Computed values

AuMoTi₂ (space group Fm3̄m, No. 225) by r2SCAN (remark: doubtful: the average over energy may be far from the value at the Fermi level itself, and can even change the other way) → DOS near EF (about ±0.2 eV) 0.924 states/eV per atom